[RPBE at r²SCAN's lattice] cubic C [No. 227], S at a substitutional site next to S at a substitutional site (S_{C}–S_{C}), defect charge -2, Cs point symmetry: mean S–C distance over 2 neighbors of the defect S atom in a 96-site cell with one k-point = 1.671 Å